Computed values

formula	symmetry	system	functional	work function [eV]	measured
C54-titanium disilicide(001) surface	-	thickness t = 4.3 Å	LDA	4.23	TiSi2 (Fddd): work function = 3.95 eV
TaNb$_{3}$V$_{2}$C$_{6}$(100) surface	No. 12	thickness t = 9.2 Å	r²SCAN	4.11	-